Simulation summary

## La3Rh4P4 [Immm]
r2SCAN results
⟨ε_2^inter⟩ (λ = 800–2500 nm): 21.9
average 700–1350 nm optical absorption per particle volume for a small spherical nanoparticle in water: 5.3 μm² per μm³
average 400–700 nm optical absorption per particle volume for a small spherical nanoparticle in water: 12.2 μm² per μm³

## CaCo2Mn2O8 [Imm2]
r2SCAN+U results
bulk modulus: 141 GPa

## Ga3SiCN3 [Pm]
r2SCAN, static, by perturbation theory results
largest zero-frequency second-harmonic coefficient d for co-polarized fields: 6.34 pm/V
static powder d_eff: 4.202 pm/V

## Mn6AlGe [P4/mmm]
r2SCAN results
density: 6.39 g/cc
E_hull (compound itself excluded from the hull): 4 meV per atom
cohesive energy per atom: 3.52 eV atom⁻¹
DOS at E_F: 0.49 per eV per atom

## Zr3Al2O [P4132]
r2SCAN results
ΔE_f: -1.32 eV atom⁻¹

## AgAl8 [I4/mmm]
r2SCAN results
ΔE_f: 0.03 eV atom⁻¹

## Zn2SnSe4 [I-42m]
DD-RSH-CAM with spin-orbit coupling results
theoretical energy by which the lowest direct gap exceeds the band gap with the DD-RSH-CAM functional: 0.00 eV

## SrGaAsO [P63mc]
r2SCAN results
theoretical band-gap energy: 1.78 eV

## Cs3Ag3P2 [R-3m]
r2SCAN+rVV10 results
average volume per atom: 30.7 Å3/atom

## Ba2MoO4 [Immm]
r2SCAN+U results
average volume per atom: 15.8 Å3/atom

## YTh3 [Pm-3m]
phonons alone in PBEsol, at 300 K results
electron MFP at 300 K: 3.2 nm

## Zr6RuO [P-1]
r2SCAN results
average volume per atom: 19.2 Å3/atom

## Sr2La2O5 [Cmcm], (130) facet
r2SCAN results
ionization potential (IP): 3.61 eV

## CuAu-ordered In0.5Al0.5As, temperature: 300, mass of: In, mass: 27.0
Boltzmann equation in r2SCAN, with In's mass set to 27 results
average lattice thermal conductivity at 300 K (BTE, r2SCAN) with the atomic mass of one element changed: 47.50 W m⁻¹ K⁻¹
maximum directional κ_L at 300 K from the r2SCAN phonon Boltzmann transport equation with one element's mass modified: 49.26 W m⁻¹ K⁻¹
κ_lat along the lowest-conductivity axis (T = 300 K, BTE, r²SCAN, mass of one atomic species changed): 43.98 W m⁻¹ K⁻¹
lattice thermal conductivity anisotropy κ_max/κ_min at 300 K with one element's mass changed (BTE, r2SCAN): 1.12
mean phonon thermal conductivity of the isotopically pure crystal at 300 K from the Boltzmann transport equation in r2SCAN, with the mass of one element altered: 47.52 W m⁻¹ K⁻¹
mean relative phonon linewidth at 300 K (BTE, r2SCAN, one element's mass changed): 0.35 %

## Ac2Ge2Te [R-3m], (01-12) facet
r2SCAN+D4 results
vacuum work function: 3.43 eV

## PON [I212121]
HSE06 results
aa component of the lattice thermal conductivity tensor at 300 K (phonon Boltzmann equation, DFT-HSE06): 49.74 W m⁻¹ K⁻¹
phononic thermal conductivity κ_ph parallel to the crystallographic b axis at 300 K from the BTE at the HSE06 level: 52.98 W m⁻¹ K⁻¹
HSE06 lattice thermal conductivity κ_lat in the c direction at 300 K from the phonon Boltzmann equation: 42.41 W m⁻¹ K⁻¹
phonon MFP at 50% of cumulative κ_L at 300 K from the HSE06 Boltzmann transport equation: 46.5 nm
HSE06-BTE average κ_lat at 300 K with no isotope scattering: 48.43 W m⁻¹ K⁻¹
4-phonon scattering normalised by total scattering for heat-transporting modes at 300 K (phonon Boltzmann equation, HSE06 hybrid DFT): 11.3 %

## digallium pentatelluride [I4/m]
HSE06, on the structure from r2SCAN+rVV10, of the electrons alone, at long wavelengths results
birefringence at the HSE06 level: 0.659
index of refraction calculated with HSE06: 3.549

## NaCl-type scandium monobismuthide, gap: HSE06
r2SCAN, with independent particles results
thickness needed to block 193 nm light to OD 3: 57 nm
film refractive index at 193 nm: 1.31
extinction coefficient k of the film at 193 nm: 1.95

## CaIn2O4 [Fd-3m]
derived from AMSET without the carriers' screening of phonons (r2SCAN's bands fitted to HSE06's, with spin-orbit coupling), and from the phonons' Boltzmann equation (r2SCAN) results
figure of merit zT at 900 K and optimal electron doping, with κ_l scaled from its 300 K value: 0.0478

## Sc5GeSe5 [C2/m]
PBEsol results
bulk resistivity at room temperature: 26.8 μΩ·cm

## Li4SrP2 [R-3m]
HSE06 results
theoretical band-gap energy: 1.65 eV

## stannite-type Cu2ZnSiTe4
AMSET without the carriers' screening of phonons (r2SCAN's bands fitted to HSE06's, with spin-orbit coupling) results
hole mobility at 300 K (AMSET): 300 cm2/V·s
AMSET power factor S²σ at optimal hole doping at 300 K: 20.6 μW/(cm K²)
Seebeck coefficient calculated with AMSET at 300 K and a hole concentration of 10¹⁹ cm⁻³: 255 μV K⁻¹
peak p-type ZT at 300 K with an assumed lattice thermal conductivity: 0.44
μ_h (AMSET, 300 K, second-best axis): 295 cm2/V·s
polar optical phonon scattering rate of holes in the pure crystal at 300 K: 13.1 per ps

## ordered Cd0.75Zn0.25Te [I-42m]
MPB, on r2SCAN+rVV10 with the gap of HSE06 results
shortest wavelength with anomalous dispersion in a waveguide: 971 nm

## CdIn2GeN4 [I-42m]
AMSET without the carriers' screening of phonons (r2SCAN's bands fitted to HSE06's, with spin-orbit coupling) results
Fröhlich scattering fraction for electrons in the impurity-free crystal at 600 K: 93 %
ratio of the maximum n-type power factor along the best axis to the worst-axis power factor at the same carrier concentration (AMSET, 600 K): 1.0
AMSET-calculated best-axis power factor (PF) at 600 K, maximized over electron concentration: 5.2 μW/(cm K²)
n-type electrical conductivity from AMSET at a carrier density of 10¹⁹ cm⁻³ and T = 600 K: 302 S/cm
electron drift mobility μ computed using AMSET at a carrier density of 10¹⁹ cm⁻³ and 600 K: 188 cm2/V·s